First-principles data

Within DD-PBE0 on HSE06 geometries, a complex of a substitutional Ca impurity at the Al site and a substitutional Ca impurity at the Al site (Ca_{Al}–Ca_{Al}) in AlN (charge 0, spin 1, about C1 symmetry, nucleus: Al with 4 N at 1.85 to 1.90 Å, 3.45 Å from the atom with the most spin) (remark: the isotropic part lacks core polarization) is found to have an a_iso(²⁷Al) of -15.1 MHz and a ²⁷Al anisotropic hyperfine constant b (A∥ = a + 2b) of 0.36 MHz. A complex of a substitutional Zn impurity at the Al site and a substitutional Zr impurity at the Al site (Zn_{Al}–Zr_{Al}) in alpha-Al2O3 (charge -1, spin 1/2, about C1 symmetry, nucleus: Al with 6 O at 1.78 to 2.01 Å, 3.64 Å from the atom with the most spin) was studied in PBEsol on HSE06 geometries (remark: the isotropic part lacks core polarization), where its a_iso(²⁷Al) equals 38.0 MHz and its ²⁷Al anisotropic hyperfine constant b (A∥ = a + 2b) equals 1.28 MHz.